- MnFe$_4$CoRh$_2$ (P4/mmm): r2SCAN largest atomic moment 3.88 μB, magnetisation 2.20 T, size of the spin polarisation at Fermi level 6 %, lead of parallel spins over the best other order 33 meV per magnetic atom
- Ti$_3$In (I4/mmm): r2SCAN largest atomic moment 0.79 μB, magnetisation 0.00 T, size of the spin polarisation at Fermi level 0.00 %
- Sc$_3$InO (P6$_3$/mmc): r2SCAN (remark: the magnetic order is undecided) largest atomic moment 0.14 μB, magnetisation 0.06 T, size of the spin polarisation at Fermi level 4 %
- ErRuIr (Imma): r2SCAN (remark: 4f moments left out) largest atomic moment 0.21 μB, magnetisation 0.06 T, size of the spin polarisation at Fermi level 7 %
- Ti$_6$AgIn (P4/mmm): r2SCAN largest atomic moment 0.91 μB, magnetisation 0.00 T, size of the spin polarisation at Fermi level 0.00 %
- ZrReSi (P4/nmm): r2SCAN (remark: the magnetic order is undecided) largest atomic moment 0.20 μB, magnetisation 0.07 T, size of the spin polarisation at Fermi level 3 %, lead of parallel spins over the best other order 3 meV per magnetic atom
- Mn$_2$WAl (Fm$\bar{3}$m): r2SCAN largest atomic moment 3.23 μB, magnetisation 1.05 T, size of the spin polarisation at Fermi level 4 %, lead of parallel spins over the best other order 53 meV per magnetic atom
- Fe11Co7Al2 (P4/mmm): r2SCAN largest atomic moment 3.04 μB, lead of parallel spins over the best other order 6 meV per magnetic atom
- Ti$_5$SnN$_2$ (Cmmm): r2SCAN largest atomic moment 0.47 μB, magnetisation 0.00 T, size of the spin polarisation at Fermi level 0.00 %, lead of parallel spins over the best other order -28.3 meV per magnetic atom
- Sc$_6$Al$_2$O (Fm$\bar{3}$m): r2SCAN (remark: the magnetic order is undecided) largest atomic moment 0.14 μB, magnetisation 0.00 T, size of the spin polarisation at Fermi level 0.00 %, lead of parallel spins over the best other order -1 meV per magnetic atom
- HfTaNi$_2$Al$_2$ (Cmc2$_1$): r2SCAN largest atomic moment 0.46 μB, magnetisation 0.18 T, size of the spin polarisation at Fermi level 21 %, lead of parallel spins over the best other order 4 meV per magnetic atom
- RaLaFe$_2$O$_5$ (Pbam): r2SCAN largest atomic moment 3.43 μB, magnetisation 0.00 T, lead of parallel spins over the best other order -164 meV per magnetic atom